1. H2 dissociation (H2* → 2 H*) on Ru(0001) with 2.5 preadsorbed Cp ligands per nm², 1.59 nm² cell: r2SCAN+rVV10//rev-vdW-DF2 (remark: the same calculation in rev-vdW-DF2 missed its lab check on clean surfaces' barriers; the top lies below the separated reactants or products) reverse barrier referenced to the products adsorbed separately 1.10 eV, energy of the activated complex relative to the reactant in the gas phase -0.64 eV
2. the reaction H2* → 2 H* on Rh(111) precovered with 1.3 (Cp) per nm², 1.57 nm² cell: rev-vdW-DF2 (remark: this method missed its lab check on clean surfaces' barriers) reverse barrier referenced to the products adsorbed separately 0.65 eV, energy of the activated complex relative to the reactant in the gas phase -0.40 eV
3. CH3CH2OH* + F* → CH3CH2O* + HF* on Mo(110) (10.7 F/nm² precoverage), 1.12 nm² cell: rev-vdW-DF2 (remark: this method missed its lab check on clean surfaces' barriers; an adsorbed state may be short-lived; the layer has a lower arrangement that the search missed) reverse barrier referenced to the products adsorbed separately 0.80 eV
4. reaction H2* → 2 H* on Al-terminated RuAl(100) precovered with 7.4 Al per nm², 1.07 nm² cell: rev-vdW-DF2 (remark: this method missed its lab check on clean surfaces' barriers) reverse barrier referenced to the products adsorbed separately 0.67 eV, energy of the activated complex relative to the reactant in the gas phase 0.68 eV, ΔE_TS relative to the clean surface (gas-phase reference for both) -0.12 eV